Calculated properties

MnI2 in P-3m1, #164, two-dimensional crystal, N = 3 layers | DFT (r2SCAN) (remark: not the ground state) | net moment: 1.7 μB per atom
ramsdellite MnO2 in Pnma, #62 | DFT (PBE) (remark: not the ground state) | net moment: 1.0 μB per atom
FeCoNi(010) in Imm2, #44, d_slab = 5.2 Å | DFT-LDA | net moment: 1.7 μB per atom
Ni(111), d_slab = 4.0 Å | DFT (PBEsol) | net moment: 0.7 μB per atom
Fe2CoCu in Pmmm | revPBE | net moment: 1.7 μB per atom
α′-CoFe(110), d_slab = 11.9 Å | PW91 | net moment: 2.2 μB per atom
CdI2-type FeBr2 in P-3m1, #164, two-dimensional crystal, N = 4 layers | r2SCAN+rVV10 | net moment: 1.3 μB per atom
Ti2CrN3 in Immm, (001) surface, 8.8 Å film | DFT (PBEsol) | net moment: 0.3 μB per atom
MgS, (001)-oriented film, roughly 10 Å in thickness, outermost Mg sites occupied by Mn | DFT (PBE) | net moment: 1.2 μB per atom
FeNi3B2 in Fmm2, (110) surface, 7.3 Å film | DFT (PBE) | net moment: 0.5 μB per atom
FeCo2, (0001) film, about 12 Å thick ({111} on the underlying cubic axes), with Pt for the outermost Co | rSCAN | net moment: 1.7 μB per atom
V4GaS8 in F-43m, (001) surface, 14.4 Å film | DFT (PBEsol) | net moment: 0.3 μB per atom